Calculated properties

| Formula | Space group | Case | Functional | Result |
|---|---|---|---|---|
| BiRuSe | P21/c | - | r²SCAN | magnetic moment per atom 0.00 μB/atom |
| tetragonal KCr₂F₆ | P4mm | - | r2SCAN+U | density 3.35 g/cm3; electronic DOS g(E_F) 0.161 per eV per atom |
| trigonal KPbIO₆ | P312 | - | r²SCAN | formation energy from the elements -0.85 eV per atom |
| trigonal Lu₂WRu₃ | P3̄m1 | - | GGA-PBE | magnetic moment per atom 0.00 μB/atom |
| K2ZnNiF6 | P4/mmm | - | r2SCAN+U | magnetic moment per atom 0.00 μB/atom |
| orthorhombic La₂Rh₃IrSi₄ | Ibam | - | r²SCAN | formation energy from the elements -1.13 eV per atom |
| orthorhombic Sc₂CoNi₂Si₅ | Ibam | - | r²SCAN | largest atom-resolved magnetic moment 0.50 μB; spontaneous magnetization 0.00 T; unsigned degree of spin polarisation at E_F 0.0 %; energy gain of the FM state over the most stable alternative spin configuration -2.5 meV per magnetic atom |
| tetragonal BaHgSnTe₄ | I4̄ | - | r²SCAN | formation energy from the elements -0.74 eV per atom |
| ZrIrSb | F-43m | - | mBJ | computed E_g^dir − E_g (mBJ) 0.44 eV |
| SrZr2N2Br4 | P21/m | - | HSE | computed band gap 2.76 eV |
| tetragonal LiLuO₂ | I4₁/amd | - | GGA-PBE | formation energy from the elements -2.91 eV per atom |
| triclinic Li₂MgC₂O₆ | P1̄ | - | a learned potential, on a structure that the potential relaxed and DFT didn't | volume after relaxation with a machine-learning interatomic potential instead of DFT 9.19 Å^3/atom; MLIP formation energy (MLIP-relaxed structure, no DFT relaxation) -2.206 eV per atom; energy relative to competing phases from a machine-learning potential, on a geometry optimized with the potential but not with DFT 15 meV atom⁻¹ |
| hexagonal Cs₂HgSn | P6₃/mmc | - | r²SCAN | magnetic moment per atom 0.00 μB/atom |
| monoclinic Al₂SeS₂ | C2/m | - | HSE | formation energy from the elements -1.06 eV per atom |
| trigonal MnInCrI₆ | P3̄1c | - | r2SCAN+U+rVV10 | largest atom-resolved magnetic moment 4.61 μB; spontaneous magnetization 0.00 T; unsigned degree of spin polarisation at E_F 0.0 %; energy gain of the FM state over the most stable alternative spin configuration -24 meV per magnetic atom |
| tetragonal SrCu₂ZnO₄ | I4mm | - | r²SCAN | density 5.50 g/cm3; E_compound − E_competing phases 203 meV atom⁻¹; cohesive energy E_c 4.17 eV per atom |
| orthorhombic VW₂CAs | Cmcm | - | r²SCAN | largest atom-resolved magnetic moment 0.88 μB; spontaneous magnetization 0.00 T; unsigned degree of spin polarisation at E_F 0.0 %; energy gain of the FM state over the most stable alternative spin configuration -14 meV per magnetic atom |
| cubic CaZr₄S₈ | F4̄3m | - | GGA-PBE | formation energy from the elements -1.63 eV per atom |
| orthorhombic TbPdAuGe | Pna2₁ | - | GGA-PBE | density 11.37 g/cm3; E_compound − E_competing phases 63 meV atom⁻¹; electronic DOS g(E_F) 0.40 per eV per atom |
| orthorhombic SrAu₂GeSe₄ | I222 | - | r2SCAN+rVV10 | E_compound − E_competing phases 33 meV atom⁻¹ |
| Li2PtAl | Fm-3m | - | r²SCAN | density 7.53 g/cm3; E_compound − E_competing phases 233 meV atom⁻¹; cohesive energy E_c 3.60 eV per atom; electronic DOS g(E_F) 0.28 per eV per atom |
| rhombohedral Mg₇Zr₃As₄Se₆ | R3̄m | without spin polarization | r2SCAN+rVV10 | formation energy from the elements -1.35 eV per atom |
| rhombohedral CaBiBrCl | R3̄m | - | HSE | computed lowest direct bandgap 1.08 eV |
| hexagonal LiSrCl₃ | P6₃/m | - | G₀W₀@r2SCAN | smallest direct energy gap from single-shot GW with r²SCAN orbitals and eigenvalues 8.44 eV; energy difference between the lowest direct and fundamental quasiparticle gaps (G₀W₀, r²SCAN starting point) 0.00 eV |